DFT results

- tetragonal Sr3Ti2O7(001)/cubic GaAs(100) interface: r2SCAN+rVV10 work of separation 1.13 J/m², d_min (film–substrate) 1.89 Å, interface dipole (ID) -2.92 eV
- orthorhombic dimolybdenum carbide (No. 60): r2SCAN+rVV10 net magnetic moment μ 0.0 μ_B/atom
- hexagonal TiHf2 (No. 194): r²SCAN ΔH_f 0.0 eV/atom
- orthorhombic GeS(001) covered by cubic V3Sn(100): r2SCAN+rVV10 with HSE06 band edges (remark: this method failed a lab check: a barrier's change between two metals on one substrate) electron injection barrier 1.27 eV, hole injection barrier 0.416 eV
- orthorhombic InS(010)/rhombohedral KPrTe2(0001) heterostructure: r2SCAN+rVV10 with HSE06 band edges (remark: 4f levels left out) VBM of InS relative to KPrTe2 -2.14 eV, CBM of InS relative to KPrTe2 -1.85 eV
- cubic Na2Se(111)/β-TeO3(0001) heterostructure: r2SCAN+rVV10 with HSE06 band edges VBM of Na2Se relative to TeO3 1.13 eV, CBM of Na2Se relative to TeO3 0.935 eV
- thortveitite-type In2Si2O7(110)/orthorhombic MoO3(100) interface: r2SCAN+rVV10 work of separation 0.313 J/m², d_min (film–substrate) 2.53 Å, interface dipole (ID) 0.497 eV
- LaScO3(010)/Rh(001) interface: r2SCAN+rVV10 with HSE06 band edges electron injection barrier 3.16 eV
- olivine-type BeAl2O4(100) covered by hexagonal Nb2AlC(0001): r2SCAN+rVV10 with HSE06 band edges (remark: this method failed a lab check: a barrier's change between two metals on one substrate) electron injection barrier 4.40 eV, hole injection barrier 4.01 eV
- WFeB (Pnma), (210) surface: r²SCAN E_vac − E_F 4.9 eV
- tetragonal CuAl2(211)/cubic Ir3Ge7(110) interface: r2SCAN+rVV10 work of separation 2.83 J/m², d_min (film–substrate) 2.42 Å, contact potential difference Φ(CuAl2) − Φ(Ir3Ge7) -0.556 eV
- nickel containing dissolved bismuth at 600 kelvin: r²SCAN grain boundary segregation free energy -1.13 eV, lowest site segregation energy ΔE_seg -1.53 eV, volume increase per atom of solute in solid solution 12.6 Å3
- hexagonal Ti(10-10)/zircon-type ZrSiO4(110) interface: r2SCAN+rVV10 (remark: this method failed a lab check: work of separation) work of separation 2.59 J/m²
- SrHfO3(001)/Pb(001) interface: r2SCAN+rVV10 with HSE06 band edges electron injection barrier 2.06 eV
- Fm-3m NbC(100) on I4/mmm In(110), fit 4: r2SCAN+rVV10 work of separation 1.09 J/m², d_min (film–substrate) 2.42 Å, contact potential difference Φ(NbC) − Φ(In) -0.354 eV
- pyrite-type PdSb2(100)/hexagonal YSi2(10-10) interface: r2SCAN+rVV10 work of separation 1.34 J/m², d_min (film–substrate) 2.41 Å, contact potential difference Φ(PdSb2) − Φ(YSi2) 0.165 eV
- rhombohedral CaCN2(11-20)/hexagonal MoTe2(0001) heterostructure: r2SCAN+rVV10 with HSE06 band edges VBM of CaCN2 relative to MoTe2 -0.225 eV, CBM of CaCN2 relative to MoTe2 3.42 eV
- trigonal Sb2Te(0001)/hexagonal WSe2(0001) interface: r2SCAN+rVV10 d_min (film–substrate) 3.58 Å, interface dipole (ID) 0.137 eV
- tetragonal Ba2SnO4(001)/tetragonal AgAlS2(101) heterostructure: r2SCAN+rVV10 with HSE06 band edges VBM of Ba2SnO4 relative to AgAlS2 -0.526 eV, CBM of Ba2SnO4 relative to AgAlS2 0.704 eV
- hexagonal Ta3AlC2(0001)/tetragonal MoSi2(001) interface: r2SCAN+rVV10 work of separation 4.71 J/m², d_min (film–substrate) 2.41 Å, contact potential difference Φ(Ta3AlC2) − Φ(MoSi2) 0.486 eV
- rhombohedral Cd2HgO3 (No. 166): r²SCAN theoretical density 8.68 g/cm3, energy relative to competing phases 7 meV/atom, cohesive energy of the solid 2.83 eV/atom
- orthorhombic CaAg(010)/monoclinic MgV2O6(001) interface: r2SCAN+rVV10 (remark: this method failed a lab check: work of separation) work of separation 1.92 J/m²
- 1L-TiS3 contacted by In(101): r2SCAN+rVV10 with HSE06 band edges (remark: this method failed a lab check: a barrier's change between two contacts, against spectra) electron injection barrier 0.186 eV, hole injection barrier 0.929 eV
- R3c BiFeO3(11-20) on P42/mnm SnO2(100), fit 2: r2SCAN+rVV10 work of separation 2.10 J/m², d_min (film–substrate) 1.90 Å, interface dipole (ID) -1.70 eV
- B1 LiF(100)/hexagonal MoSe2(0001) interface, coincidence cell 2: r2SCAN+rVV10 work of separation 0.293 J/m², d_min (film–substrate) 3.05 Å, interface dipole (ID) -0.299 eV
- Fm-3m Au(100) on P212121 BaSiO3(001): r2SCAN+rVV10 (remark: this method failed a lab check: work of separation) work of separation 0.694 J/m²
- cubic Laves phase PrMg2(111)/hexagonal GaN(10-10) interface: r2SCAN+rVV10 (remark: this method failed a lab check: work of separation) work of separation 2.70 J/m²
- PtTeSe/PtSSe van der Waals heterostructure: r2SCAN+rVV10 with HSE06 band edges CBM of PtTeSe relative to PtSSe -0.546 eV
- Na(110) on TaN(11−20) (ε-TaN structure): r2SCAN+rVV10 work of separation 1.17 J/m², work of adhesion (limited to the metal's work of cohesion) 0.526 J/m², θ_c 0 °, interfacial separation 2.23 Å
- rhombohedral CaCO3(0001) covered by fcc Ni(111): r2SCAN+rVV10 with HSE06 band edges (remark: this method failed a lab check: a barrier's change between two metals on one substrate) electron injection barrier 3.85 eV, hole injection barrier 3.29 eV
- tetragonal AlInP2(112) [zincblende (110)]/α-SrTa2O6(100) interface: r2SCAN+rVV10 work of separation 1.23 J/m², d_min (film–substrate) 1.85 Å, interface dipole (ID) 1.99 eV
- cubic TiN(100)/scheelite HfGeO4(001) interface: r2SCAN+rVV10 (remark: this method failed a lab check: work of separation) work of separation 1.23 J/m²